HSE06 on r2SCAN geometries predicts that an O atom (bonded to 2 In and 1 Zn; 2.95 Å from the defect) at an O vacancy holding one H (charge -1; as H on metal; the missing O was bonded to 1 In, 2 Ga and 1 Zn; nearest metals Zn at 1.8 Å, Ga at 2.2 Å, Ga at 2.4 Å, In at 2.5 Å and Ga at 2.9 Å) in amorphous form of InGaZnO4 (remark: such values missed their lab check; a learned potential made the glass; it may ionize in a larger cell; metals trap two of the electrons, and in HSE06 such forms are almost never as stable as charge +1; includes a lasting rearrangement of the glass) has a C_Q(¹⁷O) of 5.55 MHz.